Computed values

Ga at the fcc Ag Σ5 (210)[001] symmetric tilt GB (replacing Ag at the most compressed boundary site, coverage of one solute atom per 0.75 nm²) was studied in r2SCAN meta-GGA (remark: this method missed its lab check), where its E_seg relative to a substitutional site in bulk Ag (negative if bound) equals -0.31 eV.